Within rVV10, C3HClO3 (P21/c) is found to have a lowest optical phonon at the zone centre (negative if imaginary) of 31.14 cm⁻¹. Within SevenNet-l3i5 (machine-learned potential), KBe$_{2}$BO$_{3}$H$_{2}$ (R32, No. 155) (remark: doubtful: it relaxed to a cell whose proportions differ from the given one's by over 8%) is found to have a lowest optical phonon at the zone centre (negative if imaginary) of 76.59 cm⁻¹. Within r2SCAN, SrOsF$_{6}$ (R$\bar{3}$, No. 148) (remark: doubtful: the run may have ended in a false, metastable or unconverged electronic or spin state) is found to have a lowest optical phonon at the zone centre (negative if imaginary) of -897.2 cm⁻¹. Within PBEsol, Sn$_{2}$TaZrO$_{6}$ (R3m, No. 160) is found to have a lowest optical phonon at the zone centre (negative if imaginary) of -55.69 cm⁻¹. Within MACE-MPA-0 (machine-learned potential), Mn$_{2}$Co$_{4}$SiGe (P4/mmm, No. 123) is found to have a lowest optical phonon at the zone centre (negative if imaginary) of 137.4 cm⁻¹. Cd$_{2}$Be$_{2}$SeTe$_{3}$ (P3m1, No. 156) was studied in SevenNet-l3i5 (machine-learned potential), where its lowest optical phonon at the zone centre (negative if imaginary) equals 26.91 cm⁻¹. Within PET-OMAD-S (machine-learned potential), Mg2RuGa (P63/mmc) is found to have a lowest optical phonon at the zone centre (negative if imaginary) of 82.97 cm⁻¹. Ti$_{2}$ZrO$_{6}$ (P$\bar{3}$m1, No. 164) was studied in PBEsol, where its lowest optical phonon at the zone centre (negative if imaginary) equals -124.1 cm⁻¹, its mean electronic relative permittivity equals 8.362 and its long-wavelength refractive index (mean over directions) equals 2.892. Re$_{3}$Fe$_{7}$Ni$_{2}$Pd$_{2}$ (P4mm, No. 99) was studied in SevenNet-0 (machine-learned potential) (remark: doubtful: it relaxed to a cell whose proportions differ from the given one's by over 8%), where its lowest optical phonon at the zone centre (negative if imaginary) equals 33.76 cm⁻¹. Sc$_{2}$SnSb (Cmcm, No. 63) was studied in MACE-MPA-0 (machine-learned potential), where its lowest optical phonon at the zone centre (negative if imaginary) equals 42.21 cm⁻¹. Within PBEsol, TaNbIr (Fmmm, No. 69) is found to have a lowest optical phonon at the zone centre (negative if imaginary) of 96.77 cm⁻¹. Within MACE-MPA-0 (machine-learned potential), SrGa$_{2}$ (P6/mmm, No. 191) (under uniaxial strain of +3% in the [1$\bar{1}$00] direction) is found to have a lowest optical phonon at the zone centre (negative if imaginary) of 83.53 cm⁻¹. Within PBEsol, NbMoCdC (P$\bar{3}$m1, No. 164) is found to have a lowest optical phonon at the zone centre (negative if imaginary) of 58.03 cm⁻¹. CdMoN$_{2}$ (P6$_{3}$mc, No. 186) was studied in PET-OMAD-S (machine-learned potential), where its lowest optical phonon at the zone centre (negative if imaginary) equals 34.42 cm⁻¹. Within MACE-MPA-0 (machine-learned potential), CdHfSiO$_{5}$ (C2/c, No. 15) is found to have a lowest optical phonon at the zone centre (negative if imaginary) of -47.39 cm⁻¹. AgYPo$_{2}$ (R$\bar{3}$m, No. 166) was studied in PBEsol, where its lowest optical phonon at the zone centre (negative if imaginary) equals 50.58 cm⁻¹.